First-principles data

crystal  space group  case  method  atomic volume [Å³ per atom]
In5AgAuPd5  Cm  -1% (100) biaxial strain  PBEsol  19.8
RuTi2  P-3m1  -  r2SCAN+rVV10  15.1